Calculated properties

When TaNi4Al3 (P4/mmm) is calculated with PBEsol+DMFT, the largest paramagnetic-state d-shell local moment at long times is 0.076 μ_B, the largest instantaneous d-shell magnetic moment is 0.998 μ_B and the quasiparticle mass renormalisation is 1.165.

We ran DFT (r2SCAN) on Pt2NiCu9 (Cmmm) (+1.5% biaxial strain in the (001) plane) and found that its lattice constant a is 5.234 angstrom, its unit cell dimension b is 15.71 angstrom, its c is 3.545 angstrom, its ρ is 11.63 g/cc, its average nearest-neighbor distance ⟨d_NN⟩ is 2.538 angstrom and its minimum distance from Cu to its nearest neighbors is 2.495 angstrom.

We ran hybrid DFT (HSE06) on SnMoS2Se2 (Pm) (under 2 GPa) and found that its D(E) averaged from about 0.2 eV below to about 0.2 eV above E_F is 0.171 states/eV per atom.

When VHf3S4Te4 (P3m1) (+2.4% shear strain between [11-20] and [0001]) is calculated with PBEsol+DMFT, the largest paramagnetic-state d-shell local moment at long times is 1.239 μ_B, the largest instantaneous d-shell magnetic moment is 2.216 μ_B and the quasiparticle mass renormalisation is 2.080.

We ran DFT (r2SCAN) on Ti2Nb4Mo8AlAg (C2/m) ([100] axis strained uniaxially by +0.8%) and found that its lattice constant a is 15.06 angstrom, its unit cell dimension b is 4.498 angstrom, its c is 7.796 angstrom, its ρ is 8.746 g/cc, its average nearest-neighbor distance ⟨d_NN⟩ is 2.720 angstrom and its minimum distance from Al to its nearest neighbors is 2.768 angstrom.

We ran MACE-MPA-0 (machine-learned potential) on ScNbCu4Ga2 (P4/mmm) (remark: without LO-TO splitting) and found that its highest Γ-point phonon frequency is 207 cm^-1.

We ran DFT (PBEsol) on TiTa4Fe5 (P4/mmm) and found that its cell volume per atom is 13.6 Å³/atom.

We ran hybrid DFT (HSE06) on TiMnSe4 (P2/m) and found that its magnetization M is 0.51 Bohr magnetons per atom.